Calculated properties

Q: What does DFT-PBEsol give for the LuRbSe2 (11-20) surface (space group R-3m) (8.3 Å film) (remark: doubtful: it includes the strain energy of another functional's geometry)?
A: The surface formation energy is 0.53 J m-2.

Task: estimate the DFT-PBEsol result for a (001) slab of argutite (germania) (7.3 Å film) (remark: doubtful: it includes the strain energy of another functional's geometry).
Answer: surface formation energy 2.47 J m-2